- HgW<sub>8</sub> (I4/mmm, #139), +2.4% uniaxial strain along [001]: r2SCAN volume 16.5 Å³ per atom
- TiSiO<sub>4</sub> (F-43m, #216): PBEsol volume 20.6 Å³ per atom
- GeSiC (Imm2, #44), -1.5% uniaxial strain along [100]: vdW-DF3-opt2 volume 14.3 Å³ per atom
- Zn<sub>2</sub>Hg<sub>2</sub>BeS<sub>5</sub> (R3m, #160): PET-MAD-S 1.6 (machine-learned potential) volume 20.9 Å³ per atom